LAK on r2SCAN geometries gives an In atom (bonded to 5 O; 3.71 Å from the defect) at an O vacancy holding one H (charge +1; as H on metal; the missing O was bonded to 1 Ga and 2 Zn; nearest metals Ga at 1.9 Å, Zn at 2.1 Å, Zn at 2.2 Å, Zn at 3.0 Å and Ga at 3.0 Å) in InGaZnO4 (amorphous, low density, 5.24 g/cm³) (remark: such values missed their lab check, which had only other elements; a learned potential made the glass; includes a lasting rearrangement of the glass) a C_Q(¹¹⁵In) of 137 MHz.